Computed values

Formula & Symmetry & Case & Method & Remark & Result \\
\hline
SrI2 & Pbca & Cl substituting for I (3-fold site), 1 in 16 & PET-OMat-S (machine-learned potential) & - & substitution energy -1.07 eV \\
V3Ru2Ga2 & R-3m & - & r2SCAN meta-GGA & - & cell volume per atom 13.5 Å³ per atom \\
Hf4CoP & P4/mcc & (101) surface, 8.1 Å film & HSE06 hybrid DFT & doubtful: it includes the strain energy of another functional's geometry & surface energy γ 1.94 J/m² \\
MoCoGe$_{4}$ & Pmc2$_{1}$ & neutral molybdenum monovacancy ($\mathrm{V_{Mo}}$), 24-atom cell & r2SCAN meta-GGA & - & N(E) within ~0.4 eV of E$_{F}$ 0.407 states/eV per atom \\